First-principles data

Se at the Cl position (Se_Cl) in orthorhombic calcium chloride (No. 58) (1 out of 16) was studied in PBEsol, where its ΔE_sub equals 3.18 eV.